First-principles data

[r²SCAN] C_i migration along the (101) twin boundary of MnP-structure NiSi (remark: not checked against measurements; some host atoms leave their sites in the lowest form): segregation energy of the defect from the NiSi lattice interior (negative = trapped at the boundary) = -1.46 eV